Simulation summary

Q: What does HSE06 (partly with r²SCAN force constants) + T-matrix give for Ni substituting for C (Ni_C) in 3C-SiC (#216) (charge +2, Ni relaxed off the site, like an interstitial beside a vacancy) (remark: not checked against measurements; the defect's scattering is probably a little low; a charged defect's resonance can depend on the cell's size; from a small supercell, whose images affect the defect strongly)?
A: The ν_res, lowest resonant scattering frequency of phonons, sharp or broad, from phase shifts is 3.8 THz.